DFT results

We ran DD-PBE0 on HSE06 geometries on the Cl–Ca complex (Cl_O–Ca_Zr) in monoclinic zirconium oxide (charge 0, spin 1/2, on the O site with 3 Zr at a mean 2.09 Å, about C1 symmetry, nucleus: Zr with 7 O at 2.07 to 2.29 Å and 1 Cl at 2.87 Å, 2.13 Å from the atom with the most spin) (remark: this charge is never the stable one; the isotropic part lacks core polarization) and found that its axial ⁹¹Zr hyperfine coupling b (A∥ = a + 2b) is -0.35 MHz.
When the Si–Mg complex (Si_Hf–Mg_Hf) in HfZrO4 (HZO) (Pc) (polar orthorhombic phase, Hf and Zr in alternate (001) planes, charge -1, spin 1/2, about C1 symmetry, nucleus: Zr with 7 O at 2.10 to 2.22 Å, 2.15 Å from the atom with the most spin) is calculated with r2SCAN on HSE06 geometries (remark: this charge is never the stable one; the isotropic part lacks core polarization; in a test radical the isotropic part was over 25% off the all-electron value), the axial ⁹¹Zr hyperfine coupling b (A∥ = a + 2b) is -0.51 MHz.
When the vacancy–F complex (v_O–F_O) in zircon (ZrSiO4) (charge -2, spin 1/2, about Cs symmetry, nucleus: Zr with 6 O at 2.11 to 2.33 Å and 1 F at 2.26 Å, 3.38 Å from the atom with the most spin) is calculated with PBEsol on HSE06 geometries (remark: hardly checked against measurements for such a metal; the orbital term is left out, and may be large; the isotropic part lacks core polarization), the axial ⁹¹Zr hyperfine coupling b (A∥ = a + 2b) is 1.93 MHz.